DFT results

crystal & symmetry & theory & volume [Å³/atom] \\
\hline
monoclinic MgZnSe₂ & No. 6 & r²SCAN & 24.5 \\
CoPdPt3Ni4 & Fmm2 & PET-OMat-S (machine-learned potential) & 13.1 \\
hexagonal Ti₃Co₂Cu₃ & No. 189 & GGA-PBEsol & 13.0 \\
tetragonal MnPd₃Ga₂ & No. 123 & PET-OMat-S (machine-learned potential) & 15.1 \\
tetragonal InAl₄N₅ & No. 82 & HSE06 & 11.2 \\
monoclinic Zr₅TiPt₄Ni₂ & No. 6 & MACE-MPA-0 (machine-learned potential) & 18.1 \\
trigonal Al₄N₃P & No. 156 & r²SCAN & 12.4 \\
Mo3WSe8 & Imm2 & MACE-MPA-0+D3(BJ) (machine-learned potential) & 20.5 \\